Computed values

Compound; Symmetry; System; Method; Remark; Result
amorphous In-Ga-Zn oxide (In:Ga:Zn = 1:4:1); -; "O atom (of a hydroxyl; neighbours Ga at 1.87 Å (which has 4 O), In at 2.24 Å (6 O), Zn at 2.49 Å (4 O); H at 0.973 Å; 0.97 Å from the defect) at interstitial H (charge +1; as a hydroxyl; nearest metals Ga at 2.3 Å, Ga at 2.6 Å, In at 2.7 Å, Zn at 3.0 Å and Ga at 3.2 Å)"; r²SCAN ΔSCF; "a learned potential made the glass; without the cell's charged background, about 0.2 eV higher per unit of positive charge"; E_B(O 1s) − ⟨E_B(O 1s, defect-free film)⟩ 2.15 eV
bare θ-TaN(0001), ending in Ta; -; O atom (bonded to 3 Ta of the surface) of reacted HCOOH (split into CH2O (on Ta) and O (on Ta)), 1.12 nm⁻² coverage; PBEsol ΔSCF on r²SCAN+rVV10 geometries; "not checked against measurements; the surface is metastable, as it has a lower form; other products may be lower"; O 1s BE shift (after adding the work function of the surface without adsorbates, reference: O attached to C in HCOOH vapor) -3.09 eV
amorphous Ga-Zn mixed oxide with a molar Ga-to-Zn ratio of 1:1; -; "O atom (of a hydroxyl; neighbours Zn at 1.96 Å (which has 4 O), Zn at 2.01 Å (4 O), Zn at 2.09 Å (4 O); H at 0.974 Å; 0.97 Å from the defect) at an O vacancy holding two H (charge +2; as one H on metal and a hydroxyl; the missing O was bonded to 2 Ga and 1 Zn; nearest metals Ga at 1.8 Å, Zn at 2.2 Å, Ga at 2.9 Å, Zn at 3.1 Å and Ga at 3.2 Å)"; LAK ΔSCF on r²SCAN geometries; "a learned potential made the glass; without the cell's charged background, about 0.2 eV higher per unit of positive charge"; E_B(O 1s) − ⟨E_B(O 1s, defect-free film)⟩ 1.40 eV
(001) silicon with HfO2 over an interlayer of SiO2; -; "O atom (bonded to 3 Hf at 1.99 to 2.19 Å; 2.8 Å from the defect's centre; 2.9 Å into the amorphous HfO2 from the SiO2/HfO2 interface nearest the channel's upper face) at an O vacancy (charge 0; 4.5 Å into the amorphous HfO2 from the SiO2/HfO2 interface nearest the channel's upper face) in a stack"; r²SCAN ΔSCF on HSE06 geometries; "atoms' shifts narrowly missed their lab check; one small model of the interface; a final state kept from drawing electrons into an empty level; includes this model's interface dipole"; shift in the oxygen 1s binding energy from its average in the interior of the amorphous SiO2 on the channel's upper face in the structure without the defect -1.53 eV
amorphous In-Zn mixed oxide with a molar In-to-Zn ratio of 5:1; -; "O atom (of a hydroxyl; neighbours In at 2.24 Å (which has 6 O), In at 2.30 Å (6 O), In at 2.32 Å (5 O); H at 0.973 Å; 0.97 Å from the defect) at interstitial H (charge -1; as a hydroxyl; nearest metals In at 2.6 Å, In at 3.0 Å, In at 3.0 Å, In at 3.3 Å and In at 3.3 Å)"; r²SCAN ΔSCF; "a learned potential made the glass; the structure isn't a minimum in HSE06; it may ionize in a larger cell; metals trap two of the electrons, and in HSE06 such forms are almost never as stable as charge +1; includes a lasting rearrangement of the glass; without the cell's charged background, about 0.2 eV higher per unit of positive charge"; E_B(O 1s) − ⟨E_B(O 1s, defect-free film)⟩ 1.89 eV
clean Si-Co-Si trilayer-terminated CoSi2(111); -; "O atom (bonded to Ru, and to Si of the surface; one of 4 alike) of intact adsorbed RuO4, 0.91 nm⁻² coverage"; RPBE ΔSCF on r²SCAN+rVV10 geometries; "not checked against measurements; partly dissociated, with a bond stretched by over 18%; may be in another magnetic state; at best metastable, as a reacted form is lower; a bond of the surface opens"; O 1s BE shift (after adding the work function of the surface without adsorbates, reference: O attached to Ru in RuO4 vapor) -5.00 eV
amorphous HfO2/amorphous In3GaZn2O8 heterostructure; -; "O atom (bonded to 1 H at 0.97 Å and 2 Hf at 2.10 to 2.29 Å; bonded to the added H; 1.4 Å into the amorphous HfO2 from the interface) at an O vacancy with added 2 H (charge +4; 0.7 Å into the amorphous HfO2 from the interface) in a stack"; HSE06 ΔSCF; "atoms' shifts narrowly missed their lab check; one small model of the interface; includes a wider rearrangement of the stack; the passivant doesn't stay bonded at the defect"; oxygen 1s binding energy minus its average over the interior of the amorphous HfO2 lacking the defect 1.98 eV
rutile GeO2; P42/mnm; vacancy of O next to interstitial H, charge +1, atom: O with 3 Ge at 1.79 to 1.88 Å, 3.9 Å from the defect; r²SCAN ΔSCF; "such values missed their lab check; the H fills the vacancy"; "binding-energy shift of the O 1s photoemission peak from its position in the defect-free material 0.78 eV; initial-state term of ΔE_B(O 1s) (defective minus perfect crystal) 0.64 eV; final-state term of the O 1s CLS (referenced to the defect-free bulk) 0.14 eV"
clean (101) face of TiO2 in the anatase structure; -; "O atom (bonded to C; one of 4 alike) of intact adsorbed Mo(CO)6, 0.86 nm⁻² coverage"; PBEsol ΔSCF on r²SCAN+rVV10 geometries; not checked against measurements; shift in O 1s binding energy from O bonded to C in gaseous hexacarbonylmolybdenum -0.37 eV
amorphous ZrO2/amorphous Al2O3 heterostructure; -; "O atom (bonded to 1 H at 0.98 Å and 2 Zr at 2.21 to 2.31 Å; bonded to the added H; 5.4 Å into the amorphous ZrO2 from the interface) at interstitial H (charge +1; 5.1 Å into the amorphous ZrO2 from the interface) in a stack"; r²SCAN ΔSCF on HSE06 geometries; "atoms' shifts narrowly missed their lab check; one small model of the interface; includes a wider rearrangement of the stack"; XPS binding-energy shift of O 1s from the same atom's defect-free value 1.69 eV
ZrSiO4; I41/amd; P on Si's site next to interstitial H, charge 0, atom: O with 1 P at 1.63 Å and 2 Zr at 2.13 to 2.19 Å, 1.6 Å from the defect; HSE06 ΔSCF on r²SCAN geometries; such values missed their lab check; binding-energy shift of the O 1s photoemission peak from its position in the defect-free material 0.12 eV
SiO2 on Si(001); -; "O atom (bonded to 2 Si at 1.64 Å with an angle of 154°; 3.8 Å from the defect's centre; 0.3 Å into the Si from the interface) at a Si dangling bond (backed by three Si, a model of the Pb1 centre) with added S (charge -1; at the interface) in a stack"; PBEsol ΔSCF on HSE06 geometries; "atoms' shifts narrowly missed their lab check; one small model of the interface; includes this model's interface dipole"; "oxygen 1s binding energy minus its average over the interior of the amorphous SiO2 lacking the defect -1.74 eV; O 1s ΔBE (initial-state part, ref. mean BE inside a-SiO2 without the defect) -0.32 eV; screening contribution to the O 1s binding-energy shift with respect to the average inside the a-SiO2 without the defect -1.42 eV"
non-crystalline In–Ga–Zn oxide with [In]:[Ga]:[Zn] = 1:3:2; -; "O atom (neighbours Ga at 1.93 Å (which has 4 O), Zn at 2.02 Å (4 O), Zn at 2.02 Å (4 O), In at 2.11 Å (4 O); 3.98 Å from the defect) at an O vacancy (charge 0; the missing O was bonded to 1 In, 2 Ga and 1 Zn; nearest metals In at 1.6 Å, Ga at 2.0 Å, Zn at 2.1 Å, Ga at 2.2 Å and Zn at 3.6 Å)"; r²SCAN ΔSCF; "not checked against measurements; a learned potential made the glass"; E_B(O 1s) − ⟨E_B(O 1s, defect-free film)⟩ 0.27 eV
clean Cu(111); -; "O atom (bonded to C and Si, and to Cu of the surface; one of 2 alike) of intact adsorbed SiMe(OMe)3, 1.14 nm⁻² coverage"; RPBE ΔSCF on r²SCAN+rVV10 geometries; "not checked against measurements; the hole is probably overscreened in this small cell"; core-level O 1s binding-energy shift (relative to O bonded to C and Si in gaseous SiMe(OMe)3, after adding the adsorbate-free surface's work function) -0.27 eV
amorphous HfO2 between TaN(001) electrodes with 4.8 more O per nm²; -; "O atom (bonded to 1 Si at 1.64 Å and 2 Hf at 2.08 to 2.20 Å; bonded to the added Si; 4.3 Å into the amorphous HfO2 from the electrode's outer plane) at Si on Hf's site (3.0 Å into the amorphous HfO2 from the electrode's outer plane) in a stack"; PBEsol ΔSCF on r²SCAN geometries; "atoms' shifts narrowly missed their lab check; one small model of the interface; the stack has a lower, rebuilt form; includes a wider rearrangement of the stack"; "XPS binding-energy shift of O 1s from the same atom's defect-free value 1.00 eV; O 1s core-level shift in the initial-state approximation, with respect to the same atom in the absence of the defect 0.37 eV; final-state contribution to the O 1s core-level shift relative to the same atom without the defect 0.63 eV"
amorphous In-Ga-Zn oxide (In:Ga:Zn = 2:1:3); -; "O atom (of a hydroxyl; neighbours Ga at 2.04 Å (which has 5 O), Zn at 2.17 Å (6 O), In at 2.36 Å (5 O); H at 0.972 Å; 0.97 Å from the defect) at interstitial H (charge +1; as a hydroxyl; nearest metals Ga at 2.5 Å, In at 2.5 Å, Ga at 2.8 Å, Zn at 2.9 Å and In at 2.9 Å)"; LAK ΔSCF on r²SCAN geometries; "a learned potential made the glass; without the cell's charged background, about 0.2 eV higher per unit of positive charge"; E_B(O 1s) − ⟨E_B(O 1s, defect-free film)⟩ 1.74 eV
amorphous HfO2/amorphous SiO2 heterostructure; -; "O atom (bonded to 1 Si at 1.61 Å and 2 Hf at 2.16 to 2.22 Å; 3.9 Å from the defect's centre; 1.0 Å into the amorphous HfO2 from the interface) at an O vacancy with added H (charge -1; 1.5 Å into the amorphous HfO2 from the interface) in a stack"; PBEsol ΔSCF on HSE06 geometries; "atoms' shifts narrowly missed their lab check; one small model of the interface"; "oxygen 1s binding energy minus its average over the interior of the amorphous HfO2 lacking the defect 0.64 eV; O 1s ΔBE (initial-state part, ref. mean BE inside a-HfO2 without the defect) -0.01 eV; screening contribution to the O 1s binding-energy shift with respect to the average inside the a-HfO2 without the defect 0.65 eV"
non-crystalline In–Ga–Zn oxide with [In]:[Ga]:[Zn] = 1:3:6; -; "O atom (neighbours Ga at 1.86 Å (which has 4 O), Zn at 1.99 Å (4 O), Zn at 2.02 Å (3 O), Zn at 2.03 Å (5 O); 2.54 Å from the defect) at an O vacancy holding one H (charge +1; as H on metal; the missing O was bonded to 1 In, 1 Ga and 2 Zn; nearest metals Zn at 1.9 Å, Zn at 2.0 Å, Ga at 2.4 Å, In at 2.4 Å and Zn at 2.9 Å)"; r²SCAN ΔSCF; "not checked against measurements; a learned potential made the glass; without the cell's charged background, about 0.2 eV higher per unit of positive charge"; E_B(O 1s) − ⟨E_B(O 1s, defect-free film)⟩ 0.72 eV
monoclinic-phase HfO2(001) capacitor with Ti3AlC(001) electrodes; -; "O atom (bonded to 4 Hf at 2.11 to 2.37 Å; 3.7 Å from the defect's centre; 4.3 Å into the monoclinic HfO2(001) from the electrode's outer plane) at H on O's site (1.6 Å into the monoclinic HfO2(001) from the electrode's outer plane) in a stack"; LAK ΔSCF on r²SCAN geometries; "atoms' shifts narrowly missed their lab check; one small model of the interface; the stack's own moments are left out; the shift's zero is unsure by a few tenths of an eV"; O 1s binding energy minus its mean over atoms 3 to 5.5 Å from the metal in monoclinic HfO2(001) without the defect -0.06 eV
monoclinic HfO2; P21/c; Lu on Hf's site next to Zr on Hf's site, charge -1, atom: O with 1 Zr at 2.00 Å, 1 Hf at 2.09 Å and 1 Lu at 2.15 Å, 2.0 Å from the defect; r²SCAN ΔSCF; such values missed their lab check; "oxygen 1s core-electron binding energy minus its value at the same site in the defect-free lattice -0.52 eV; O 1s binding energy minus its site-averaged value in the defect-free lattice -0.77 eV; initial-state O 1s binding-energy shift with respect to the corresponding site in the pristine crystal -0.49 eV; final-state contribution to the O 1s core-level shift relative to the same site in the perfect crystal -0.03 eV"
non-crystalline In–Ga–Zn oxide with [In]:[Ga]:[Zn] = 2:3:1; -; "O atom (of a hydroxyl; neighbours Zn at 1.99 Å (which has 5 O), In at 2.12 Å (5 O); H at 0.984 Å; 0.98 Å from the defect) at interstitial H (charge -1; as a hydroxyl; nearest metals Zn at 2.4 Å, Ga at 2.6 Å, In at 2.7 Å, In at 2.8 Å and Ga at 3.0 Å)"; r²SCAN ΔSCF; "a learned potential made the glass; it may ionize in a larger cell; metals trap two of the electrons, and in HSE06 such forms are almost never as stable as charge +1; without the cell's charged background, about 0.2 eV higher per unit of positive charge"; E_B(O 1s) − ⟨E_B(O 1s, defect-free film)⟩ 0.67 eV
α-cristobalite SiO2(101) with 4.9 single silanols per nm²; -; "O atom (in C4H10O2Sb; bonded to C and Sb; accepting an H bond from O) of the adsorbed product of the step O-H* + Sb(OEt)3 → O-Sb(OEt)2* + EtOH, coverage 0.61 per nm²"; HSE06 ΔSCF on r²SCAN+rVV10 geometries; "not checked against measurements; the product may have lower forms; less sure, as electrons probably drifted into a level that the hole pulls down"; core-level O 1s binding-energy shift (relative to O bonded to C and Sb in gaseous Sb(OEt)3) 0.22 eV
Al2O3 film on the Ga-terminated GaSb(001) substrate; -; "O atom (bonded to 3 Al at 1.71 to 1.88 Å; 5.2 Å into the amorphous Al2O3 from the interface) in a stack"; r²SCAN ΔSCF on HSE06 geometries; "atoms' shifts narrowly missed their lab check; one small model of the interface"; O 1s chemical shift from the average binding energy in the bulk-like region of the amorphous Al2O3 -0.63 eV
model of the nitrided Ge(001)–GeO2 interface; -; "O atom (bonded to 2 Ge at 1.74 to 1.77 Å with an angle of 128°; 3.2 Å from the defect's centre; 0.6 Å into the amorphous GeO2 from the interface) at a Ge dangling bond (backed by three Ge) with added F (charge 0; 0.7 Å into the Ge from the interface) in a stack"; HSE06 ΔSCF; "atoms' shifts narrowly missed their lab check; one small model of the interface"; XPS binding-energy shift of O 1s from the same atom's defect-free value -0.14 eV
amorphous In-Ga mixed oxide with a molar In-to-Ga ratio of 2:1; -; "O atom (neighbours In at 2.16 Å (which has 5 O), In at 2.18 Å (4 O), In at 2.27 Å (5 O), In at 2.30 Å (6 O); 2.48 Å from the defect) at an O vacancy holding one H (charge +1; as H on metal; the missing O was bonded to 2 In and 1 Ga; nearest metals In at 1.9 Å, Ga at 2.0 Å, In at 2.5 Å, In at 3.4 Å and In at 3.4 Å)"; LAK ΔSCF on r²SCAN geometries; "not checked against measurements; a learned potential made the glass; without the cell's charged background, about 0.2 eV higher per unit of positive charge"; E_B(O 1s) − ⟨E_B(O 1s, defect-free film)⟩ 0.30 eV
pristine In0.5Ga0.5As (110) facet; -; O atom (bonded to As and Ga of the surface) of adsorbed atomic O, 0.69 nm⁻² coverage; r²SCAN ΔSCF on r²SCAN+rVV10 geometries; "not checked against measurements; the alloy is an ordered stand-in; a bond of the surface opens"; "O 1s chemical shift referenced to the oxygen atom bonded to 2 H in the free H2O molecule -5.15 eV; initial-state O 1s chemical shift referenced to O bonded to 2 H atoms in the free H2O molecule -0.08 eV; final-state component ΔE_final of the O 1s shift from O bonded to 2 H in H2O gas -5.07 eV"
amorphous InGaZnO4 surface at a coverage of 6.9 OH per nm²; -; "O atom (in C6H15O3Ti; bonded to C and Ti, and to Ga of the surface) of the adsorbed product of the step O-Ti(OiPr)3* + H2O → O-Ti(OH)(OiPr)2* + iPrOH (earlier: Ti(OiPr)4 binds at O-H and loses OiPr as iPrOH), 0.86 nm⁻² coverage"; PBEsol ΔSCF on r²SCAN+rVV10 geometries; "not checked against measurements; one small patch, and a learned potential made the glass; the surface is metastable, as it has a lower form; the product may have lower forms"; O 1s CLS relative to the O bonded to C and Ti in gas-phase titanium(IV) isopropoxide, Ti(OiPr)4 0.13 eV
non-crystalline In–Ga–Zn oxide with [In]:[Ga]:[Zn] = 5:1:6; -; "O atom (neighbours Zn at 1.93 Å (which has 4 O), In at 2.13 Å (6 O), In at 2.20 Å (5 O); 2.59 Å from the defect) at interstitial H (charge -1; as H on metal; nearest metals In at 1.9 Å, In at 2.1 Å, Zn at 2.7 Å, Zn at 2.9 Å and In at 3.1 Å)"; r²SCAN ΔSCF; "not checked against measurements; a learned potential made the glass; usually not the lowest form at this charge; without the cell's charged background, about 0.2 eV higher per unit of positive charge"; E_B(O 1s) − ⟨E_B(O 1s, defect-free film)⟩ -0.91 eV
monoclinic zirconium dioxide; -; F–Ca defect pair (F_O–Ca_Zr), charge -1, on the O site with 3 Zr at 2.05 to 2.16 Å, atom: O with 2 Zr at 1.96 to 2.07 Å and 1 Ca at 2.20 Å, 2.2 Å from the defect; PBEsol ΔSCF on r²SCAN geometries; such values missed their lab check; "oxygen 1s core-electron binding energy minus its value at the same site in the defect-free lattice -0.58 eV; O 1s binding energy minus its site-averaged value in the defect-free lattice -0.81 eV"
beta-gallium(III) oxide; C2/m, #12; Zn–In defect pair (Zn_Ga–In_Ga), charge -1, on the Ga site with 6 O at 1.94 to 2.07 Å, atom: O with 2 Ga at 1.84 to 2.01 Å, 1 In at 2.12 Å and 1 Zn at 2.21 Å, 2.1 Å from the defect; PBEsol ΔSCF on r²SCAN geometries; such values missed their lab check; "oxygen 1s core-electron binding energy minus its value at the same site in the defect-free lattice -0.76 eV; O 1s binding energy minus its site-averaged value in the defect-free lattice -0.65 eV"
bare Co(0001); -; "O atom (in CH2O; bonded to C, and to 3 Co of the surface) of the adsorbed product of the step OMe* → H2C=O* + H* (earlier: OMe is adsorbed alone), coverage 1.19 per nm²"; PBEsol ΔSCF on r²SCAN+rVV10 geometries; "not checked against measurements; the product may have lower forms"; core-level O 1s binding-energy shift (relative to O bonded to H and C in gaseous MeOH, after adding the adsorbate-free surface's work function) -2.53 eV
amorphous Al2O3/amorphous InGaZnO4 heterostructure; -; "O atom (bonded to 1 Al at 1.77 Å and 2 In at 2.02 to 2.15 Å; 3.1 Å from the defect's centre; 2.0 Å into the amorphous InGaZnO4 from the interface) at an O vacancy with added S (charge 0; 1.6 Å into the amorphous InGaZnO4 from the interface) in a stack"; PBEsol ΔSCF on HSE06 geometries; "atoms' shifts narrowly missed their lab check; one small model of the interface"; "XPS binding-energy shift of O 1s from the same atom's defect-free value 0.28 eV; O 1s core-level shift in the initial-state approximation, with respect to the same atom in the absence of the defect 0.24 eV; final-state contribution to the O 1s core-level shift relative to the same atom without the defect 0.04 eV"